Crystal	Symmetry	System	Method	Remark	EA [eV]
monoclinic In4TeSe2S	Pm, No. 6	sheet, 2 layers thick	PBE0@PBE	doubtful	4.12